PBEsol run on Mg2Zr2Mn (I4/mmm, #139), -2% strain applied along the [110] axis finished: density of states within about 0.2 eV of the Fermi energy = 0.762 states/eV per atom, elastic strain energy = 0.451 meV per atom, longitudinal stress in uniaxial tension (+) or compression (−) = -0.418 GPa
rigid-ion Morse (force field) run on ZrSn2O6 (P-31m, #162) finished: wavenumber of the lowest-lying optical phonon at the Brillouin zone centre (negative if imaginary) = 125.2 cm⁻¹